Formula; Space group; Case; Method; Remark; Volume [Å³ per atom]
tetragonal Fe₅Ga₂Al; I4/mmm; FM; rMS-RPBEl; doubtful: it relaxed to a cell whose proportions differ from the given one's by over 8%; 12.4
orthorhombic Cs₂Ag₂HfSe₄; C222; -; DFT-PBEsol; -; 30.4
orthorhombic W₄Ir₂PtAg; Pmm2; (001) biaxial strain, ε = -0.5%; PET-MAD-S 1.6 (machine-learned potential); -; 15.1
Ge2SiN4; I-42d; -; DFT-HSE06; -; 10.6
rhombohedral GeAs₂Te₄; R3̄m; (0001) biaxial strain, ε = -0.5%; r²SCAN+rVV10; -; 27.7
tetragonal Ag₄Ni₄Bi; I4/mmm; -; DFT-r2SCAN; -; 15.5
Ag2InGaSeTe3; P1; P1 order with 50% unlike pairs; DFT-r2SCAN; -; 30.9
orthorhombic K₂Pd₂CoS₄; Fmmm; ↑↓↑↓ spin stacking of (010) planes; DFT-PBEsol; -; 22.1
cubic IrAg₇; Fm3̄m; -; mBEEF; -; 16.7
orthorhombic ordered NaZn₁.₅Cd₂.₅PAs₂; Fmm2; -; DFT-HSE06; -; 23.5
trigonal PdNi₂InSb; P3m1; -; r²SCAN+rVV10; -; 16.1
tetragonal Zr₄NbGa₃; I4/mmm; -; MACE-MPA-0 (machine-learned potential); -; 19.2
rhombohedral AlMo; R3̄m; -; DFT-PBEsol; -; 15.3
orthorhombic BaCaCdSb₂; Cmc2₁; +2% uniaxial deformation along [100]; DFT-r2SCAN; -; 33.8
rhombohedral SrCoCuZn; R3m; -; DFT-PBEsol; -; 19.3
tetragonal Mg₂GdCu; I4/mmm; -; DFT-PBEsol; -; 20.1